Computed values

Crystal; Space group; Theory; Result
Y₄ThAs₅; Immm; r²SCAN; "product of λ and the phonons' mean square energy in r2SCAN 67 meV²; logarithmic mean energy of the phonons that couple in r2SCAN 18.3 meV"
Ti₅Ge₃; P6₃/mcm; r²SCAN; "product of λ and the phonons' mean square energy in r2SCAN 162 meV²; logarithmic mean energy of the phonons that couple in r2SCAN 21.6 meV"
Zr₈C₃N₄; C2/m; r²SCAN; "product of λ and the phonons' mean square energy in r2SCAN 604 meV²; logarithmic mean energy of the phonons that couple 36.3 meV"
HfZrMo₄; F-43m; r²SCAN; "product of λ and the phonons' mean square energy in r2SCAN 126 meV²; logarithmic mean energy of the phonons that couple in r2SCAN 18.7 meV"
La₃B₂N₄; Immm; r²SCAN; "product of λ and the phonons' mean square energy in r2SCAN 491 meV²; logarithmic mean energy of the phonons that couple in r2SCAN 29.4 meV; depairing current density without defects 0.00 MA/cm²"
YTa₂Al₄; I4/mmm; r²SCAN; "product of λ and the phonons' mean square energy in r2SCAN 155 meV²; logarithmic mean energy of the phonons that couple 19.0 meV"
cubic Ti₂C; -; r²SCAN; "product of λ and the phonons' mean square energy in r2SCAN 312 meV²; logarithmic mean energy of the phonons that couple 32.2 meV"
La₄Ge₂Cl₃; P-3m1; r²SCAN; "product of λ and the phonons' mean square energy in r2SCAN 63 meV²; logarithmic mean energy of the phonons that couple in r2SCAN 12.6 meV"
rock-salt HfC; -; r²SCAN; "product of λ and the phonons' mean square energy in r2SCAN 507 meV²; logarithmic mean energy of the phonons that couple in r2SCAN 38.5 meV"
Li3Sc5S8; R-3m; r²SCAN; "product of λ and the phonons' mean square energy in r2SCAN 182 meV²; logarithmic mean energy of the phonons that couple in r2SCAN 25.2 meV; depairing current density without defects 0.00 MA/cm²"
EuGe2-type CaSi₂; -; r²SCAN; "product of λ and the phonons' mean square energy in r2SCAN 182 meV²; logarithmic mean energy of the phonons that couple 21.5 meV"
Sc6N5; C2/m; r²SCAN; "product of λ and the phonons' mean square energy in r2SCAN 467 meV²; logarithmic mean energy of the phonons that couple 45.8 meV"
Pt₂CuAl; P4/mmm; r²SCAN; "product of λ and the phonons' mean square energy in r2SCAN 47 meV²; logarithmic mean energy of the phonons that couple in r2SCAN 11.5 meV"
Zr₅Al₂C₃; R-3m; r²SCAN; "product of λ and the phonons' mean square energy in r2SCAN 293 meV²; logarithmic mean energy of the phonons that couple in r2SCAN 17.6 meV"
Pb2La4I2Cl; P-3m1; r²SCAN; "product of λ and the phonons' mean square energy in r2SCAN 43 meV²; logarithmic mean energy of the phonons that couple in r2SCAN 9.3 meV"
Er₃AlC₃; Pmma; r²SCAN; "product of λ and the phonons' mean square energy in r2SCAN 610 meV²; logarithmic mean energy of the phonons that couple in r2SCAN 23.3 meV"
Zr₅In₂C₃; R-3m; r²SCAN; "product of λ and the phonons' mean square energy in r2SCAN 253 meV²; logarithmic mean energy of the phonons that couple 22.9 meV"
Ni₇Sn₈; P2/m; r²SCAN; "product of λ and the phonons' mean square energy in r2SCAN 65 meV²; logarithmic mean energy of the phonons that couple 14.2 meV"
La₄HgTe₃; Cmmm; r²SCAN; "product of λ and the phonons' mean square energy in r2SCAN 22 meV²; logarithmic mean energy of the phonons that couple in r2SCAN 8.7 meV"
Sc₂AsSe; P6₃/mmc; r²SCAN; "product of λ and the phonons' mean square energy in r2SCAN 168 meV²; logarithmic mean energy of the phonons that couple in r2SCAN 22.4 meV"
Tm₂Zn₁₇; R-3m; r²SCAN; "product of λ and the phonons' mean square energy in r2SCAN 69 meV²; logarithmic mean energy of the phonons that couple in r2SCAN 13.0 meV"
LiHfAu₄; C2/m; r²SCAN; "product of λ and the phonons' mean square energy in r2SCAN 63 meV²; logarithmic mean energy of the phonons that couple in r2SCAN 9.1 meV"
Sr₂CaSn₂N₂; P2₁/m; r²SCAN; "product of λ and the phonons' mean square energy in r2SCAN 127 meV²; logarithmic mean energy of the phonons that couple in r2SCAN 10.4 meV"
alpha-MgPd₃; I4/mmm; r²SCAN; "product of λ and the phonons' mean square energy in r2SCAN 75 meV²; logarithmic mean energy of the phonons that couple in r2SCAN 11.6 meV; thermodynamic critical field at 0 K 0 mT"